DFT results

Cd2GeSiN4 (I-42m, no. 121) by PET-OMat-S (machine-learned potential) => formation energy -0.17 eV per atom